## Pt<sub>5</sub>Au (P4/mmm)
r2SCAN results
remark: without LO-TO splitting
highest phonon wavenumber at q = 0 (without LO–TO splitting): 185 1/cm

## Au<sub>3</sub>Si (I4/mcm)
MS-PBEl results
D(E) averaged from about 0.2 eV below to about 0.2 eV above E<sub>F</sub>: 0.436 states/eV per atom

## SrLaAgIn (F-43m)
r2SCAN results
electron-phonon coupling parameter: 0.562
conduction-electron mean free path at 300 K: 3.963 nm

## Mg<sub>2</sub>Zn<sub>2</sub>S<sub>3</sub>Te (Cmmm), on the lattice of Mg2Cd2S3Te
PBEsol results
D(E) averaged from about 0.2 eV below to about 0.2 eV above E<sub>F</sub>: 0.144 states/eV per atom

## 3R-MoSe2 (R3m), -0.8% uniaxial strain along [0001]
GFN1-xTB (tight binding) results
remark: doubtful: it relaxed to a cell whose proportions differ from the given one's by over 8%
strain energy per atom: 0.263 meV atom⁻¹
uniaxial normal stress (compression negative): -0.542 GPa

## ScC<sub>2</sub> (P6/mmm)
HSE03 results
D(E) averaged from about 0.2 eV below to about 0.2 eV above E<sub>F</sub>: 0.256 states/eV per atom
average Fermi velocity: 8.126 10⁵ m/s

## WPd<sub>3</sub> (I4/mmm)
PBEsol results
D(E) averaged from about 0.2 eV below to about 0.2 eV above E<sub>F</sub>: 0.654 states/eV per atom
average Fermi velocity: 3.932 10⁵ m/s

## MnFe<sub>2</sub>Ga (Fm-3m)
HSE06 results
remark: not the ground state
D(E) averaged from about 0.2 eV below to about 0.2 eV above E<sub>F</sub>: 0.613 states/eV per atom
near-E<sub>F</sub> spin polarization: -64.88 %
maximum atom-resolved spin moment: 4.042 μ_B

## InRhPdZn (F-43m)
WC results
remark: without LO-TO splitting
highest phonon wavenumber at q = 0 (without LO–TO splitting): 196 1/cm

## Ca<sub>2</sub>Bi<sub>2</sub>O<sub>7</sub> (C2/m)
r2SCAN results
mean atomic volume: 17.4 Å³/atom

## CaMgIn (P4/nmm), at 2 GPa
LDA results
mean atomic volume: 25.1 Å³/atom

## Mg<sub>2</sub>PtZn (P6<sub>3</sub>/mmc)
LDA results
D(E) averaged from about 0.2 eV below to about 0.2 eV above E<sub>F</sub>: 0.435 states/eV per atom

## NaAg2AlCl6 (R3)
HSE06 results
mean atomic volume: 23.0 Å³/atom

## YLaInSn (F-43m), on the lattice of CaLaInSn
LAK results
D(E) averaged from about 0.2 eV below to about 0.2 eV above E<sub>F</sub>: 0.768 states/eV per atom
average Fermi velocity: 4.364 10⁵ m/s

## cuprite Cu<sub>2</sub>O
r2SCAN results
frequency of the lowest Γ-point optical mode (negative values denote imaginary frequencies): 72.14 1/cm

## CdCrF<sub>6</sub> (R-3), on the lattice of ZnCrF6
PET-OMat-S (machine-learned potential) results
remark: without LO-TO splitting
highest phonon wavenumber at q = 0 (without LO–TO splitting): 615 1/cm

## CrB<sub>4</sub> (Immm), +1.6% biaxial strain in the (001) plane, other dimensions held
PBEsol results
D(E) averaged from about 0.2 eV below to about 0.2 eV above E<sub>F</sub>: 0.121 states/eV per atom
strain energy per atom: 7.704 meV atom⁻¹
half-trace of the in-plane stress tensor (compression negative): 10.13 GPa

## L12 VRh<sub>3</sub>, -1.5% uniaxial strain along [111]
r2SCAN results
unit-cell edge length a: 3.763 Å
ρ<sub>calc</sub>: 11.21 g/cm³
mean nearest-neighbour distance: 2.645 Å
shortest center-to-vertex distance in the Rh coordination polyhedron: 2.645 Å
d<sub>max</sub> from Rh to its first coordination shell: 2.677 Å
mean ε<sub>trans</sub>: 0.315 %
observed: unstrained VRh3 (L1_2, Pm-3m): a = 3.795 Å

## BaIn2O4 (Fd-3m), at 4.5 GPa
PBEsol results
remark: without LO-TO splitting
highest phonon wavenumber at q = 0 (without LO–TO splitting): 605 1/cm

## AgZnBiO<sub>4</sub> (I-4)
PBEsol results
D(E) averaged from about 0.2 eV below to about 0.2 eV above E<sub>F</sub>: 0.302 states/eV per atom

## Al<sub>2</sub>BiSbO<sub>8</sub> (Immm)
HSE12 results
calculated E<sub>gap</sub>: 3.02 eV

## PoGa<sub>2</sub>S<sub>4</sub> (I4/m), +3.6% biaxial strain in the (001) plane, other dimensions held
PBEsol results
ε(0): 13.0

## chalcostibite CuSbS<sub>2</sub>, +3% uniaxial strain along [100]
PET-MAD-S 1.6 (machine-learned potential) results
strain energy per atom: 5.284 meV atom⁻¹
uniaxial normal stress (compression negative): 2.663 GPa

## GaSnIO6 (P312)
r²SCAN+rVV10 results
mean atomic volume: 13.3 Å³/atom